Computed values

- MgNiO3 in Pnma, #62, (100) surface, 5.1-Å-thick slab: r2SCAN+rVV10 E_surf 1.74 J/m²
- U2Co2Sn in P4/mbm, #127, (100) surface, 10.8-Å-thick slab: LDA (remark: doubtful: it includes the strain energy of another functional's geometry) E_surf 1.90 J/m²